PBEsol+D3(BJ) gives a neutral Ge vacancy in rutile GeO2 (P42/mnm) (under -0.5% of biaxial strain in the (001) plane, 24-atom cell) (remark: doubtful: the moment doesn't fit the electron count, so bands are partly filled on this k-mesh) a theoretical largest energy gap near the Fermi level of 1.639 eV and a theoretical HOMO-LUMO energy gap ΔE_HL of 0.000 eV. Experiment gives undoped GeO2 (rutile, P42/mnm) an optical gap of 5.35 eV (direct-allowed transition).
vdW-DF gives a Si dopant on a Sb site (site 2 of 5) in InAl4Sb5 (#8) (1 of 15 replaced) (remark: doubtful: it includes the strain energy of another functional's geometry) an energy of substitution of 1.04 eV.